First-principles data

formula	space group	theory	modulus of rigidity (Hill average) [GPa]	polycrystalline Young's modulus (Hill) [GPa]	C$_{11}$ [GPa]	C$_{12}$ [GPa]	C$_{13}$ [GPa]	C$_{33}$ [GPa]
FeRh$_5$Ni$_2$	I4/mmm	PET-OMat-S (machine-learned potential)	120.4	299.6	308.0	135.4	145.7	290.0
In$_2$SnSTe$_2$	P3m1	PET-MAD-S 1.6 (machine-learned potential)	16.24	41.56	64.25	30.79	21.71	31.21